Q: What does DFT (PBEsol) give for Bi<sub>2</sub>RhY [C2/m] (remark: without LO-TO splitting)?
A: The highest phonon wavenumber at q = 0 (without LO–TO splitting) is 152 1/cm.

Q: What does PET-OMat-S+D3(BJ) (machine-learned potential) give for a sheet of InGaSSe [Cm] (1 layer)?
A: The formation energy is -0.43 eV atom⁻¹.

Task: estimate the MS-PBEl result for Pt<sub>2</sub>FeW (110) [P4/mmm] (7.7 Å film).
Answer: WF 4.87 eV

Q: What does hybrid DFT (HSE06) give for Mg<sub>2</sub>C (dimagnesium carbide) [P-3m1]?
A: The calculated E<sub>g</sub> is 0.00 eV.

Q: What does hybrid DFT (HSE06) give for Pb<sub>Ge</sub> in chalcopyrite cadmium germanium phosphide [I-42d] (1 in 8) (remark: doubtful: it includes the strain energy of another functional's geometry)?
A: The ΔE<sub>sub</sub> is 1.02 eV.

Q: What does DFT (PBEsol) give for a neutral Si interstitial in Zr2PdSi2 [P4/mbm] (40-atom cell, from the pure elements)?
A: The energy of formation is 0.98 eV.

Q: What does DFT (PBEsol) give for HgZrS<sub>2</sub> (11-20) [R-3m] (3.6 Å film)?
A: The specific surface energy is 0.53 J/m^2.

Q: What does DFT (r2SCAN) give for In<sub>3</sub>RhCa<sub>3</sub>Ge<sub>2</sub> [P-62m]?
A: The volume is 22.8 Å^3/atom.

Q: What does DFT (r2SCAN) give for MnP-type platinum silicide?
A: The DOS within ~0.4 eV of E<sub>F</sub> is 0.237 states/eV per atom.

Task: estimate the DFT (PBEsol) result for ZnNa<sub>2</sub>SiSe<sub>4</sub> [I-4].
Answer: formation energy -0.78 eV atom⁻¹

Q: What does DFT (PBEsol) give for the (010) surface of Pb4AsI5 [C2/m] (8.9 Å film)?
A: The VBM depth below vacuum is 5.17 eV.

Q: What does DFT (r2SCAN) give for Ga<sub>3</sub>Fe<sub>7</sub> [P-1] (remark: doubtful: it relaxed to a cell whose proportions differ from the given one's by over 8%)?
A: The DOS within ~0.4 eV of E<sub>F</sub> is 0.485 states/eV per atom, the spin polarisation in the vicinity of the Fermi level is -33.56 % and the largest atomic spin magnetic moment is 2.697 μ_B.

Q: What does hybrid DFT (HSE06) give for neutral Vac<sub>Sn</sub> (next to 2 Si and 2 Sn) in ordered Si<sub>0.5</sub>Ge<sub>0.125</sub>Sn<sub>0.375</sub> [Cmm2] (32-atom cell)?
A: The DOS within ~0.4 eV of E<sub>F</sub> is 0.172 states/eV per atom.

Task: estimate the HSE03 result for ordered Hg<sub>0.2</sub>Zn<sub>0.8</sub>Te (100) [Imm2] (6.5 Å film) (remark: doubtful: it includes the strain energy of another functional's geometry).
Answer: specific surface energy 0.25 J/m^2

Q: What does DFT (r2SCAN) give for Fr3CsH4O4 [P1]?
A: The incompressibility is 20 GPa.

Q: What does DFT (r2SCAN) give for CaAg2Al2 [P4/nmm]?
A: The volume is 20.6 Å^3/atom.

Task: estimate the PET-OMat-S (machine-learned potential) result for Ni<sub>2</sub>Co<sub>6</sub>PtIr [Pm].
Answer: isotropic aggregate V<sub>S</sub> 2.974 km/s and Debye temperature Θ<sub>D</sub> from the average sound velocity 431.2 K

Q: What does hybrid DFT (HSE06) give for the (11-20) surface of BeCdHgS3 [P3m1] (5.8 Å film)?
A: The electron affinity (EA) is 3.74 eV.

Task: estimate the hybrid DFT (HSE06) result for Pb<sub>Al</sub> in Al<sub>2</sub>In<sub>2</sub>ScN<sub>5</sub> [Imm2] (1 in 10).
Answer: calculated width of the largest electronic gap close to E<sub>F</sub> 2.144 eV and calculated HOMO-LUMO gap 0.000 eV

Task: estimate the vdW-DF2 result for Ni<sub>4</sub>IrSc<sub>5</sub> [P4/mmm].
Answer: DOS within ~0.2 eV of E<sub>F</sub> 0.640 states/eV per atom

Q: What does DFT (r2SCAN) give for Zn substituting for Co in SrCo2Al9 [P6/mmm] (1 in 4)?
A: The ΔE<sub>sub</sub> is 2.90 eV.

Q: What does optPBE-vdW give for Bi<sub>As</sub> (site 2 of 2) in Sc<sub>5</sub>As<sub>4</sub>Se [C2/m] (1 in 12) (remark: doubtful: it includes the strain energy of another functional's geometry)?
A: The ΔE<sub>sub</sub> is 1.89 eV.

Task: estimate the DFT (r2SCAN) result for S<sub>O</sub> in Ca<sub>6</sub>Ge<sub>2</sub>O [P2<sub>1</sub>/c] (1 in 4).
Answer: ΔE<sub>sub</sub> 2.27 eV

Task: estimate the r²SCAN+D3(BJ) result for HfZrTiS3Se3 [R3].
Answer: volume 22.7 Å^3/atom

Task: estimate the DFT (PBEsol) result for the (100) surface of CaRh2GeP [I4mm] (10.1 Å film).
Answer: specific surface energy 1.49 J/m^2

Q: What does SevenNet-l3i5 (machine-learned potential) give for Cd<sub>Al</sub> in AlGa<sub>2</sub>N<sub>3</sub> [Cc] (1 in 6)?
A: The ΔE<sub>sub</sub> is 5.14 eV.

Task: estimate the r²SCAN+rVV10 result for Ir<sub>Co</sub> in CoRuV<sub>6</sub> [Pm-3] (1 in 4).
Answer: DOS within ~0.4 eV of E<sub>F</sub> 0.797 states/eV per atom

Task: estimate the hybrid DFT (HSE06) result for L12 Co<sub>3</sub>Ta [Pm-3m].
Answer: DOS within ~0.4 eV of E<sub>F</sub> 0.387 states/eV per atom

Q: What does DFT (PBEsol) give for P<sub>Se</sub> in La<sub>2</sub>Se<sub>3</sub> (lanthanum(III) selenide) [R-3c] (8.33% P)?
A: The calculated HOMO-LUMO gap is 0.255 eV.

Task: estimate the vdW-DF2 result for Al substituting for Zn in ZnSb2 [P43212] (1 in 8).
Answer: calculated HOMO-LUMO gap 0.000 eV

Task: estimate the vdW-DF2 result for NbTi (110) [I4/mmm] (8.2 Å film).
Answer: calculated E<sub>g</sub> 0.00 eV

Q: What does DFT (PBEsol) give for Ti<sub>Ru</sub> in CuRuO<sub>4</sub> [Pnc2] (1 in 4)?
A: The DOS within ~0.4 eV of E<sub>F</sub> is 0.611 states/eV per atom, the spin polarisation in the vicinity of the Fermi level is -3.40 %, the total spin moment m<sub>s</sub> of the cell is 0.939 μ_B and the largest atomic spin magnetic moment is 0.314 μ_B.